{"compound": "gaseous TiCl4(py)⁺", "system": "doublet, cation of: tetrachloro(pyridine)titanium", "method": "ωB97X-D3(BJ)", "widest angle at titanium between Ti–Cl and Ti–N bonds [°]": 149}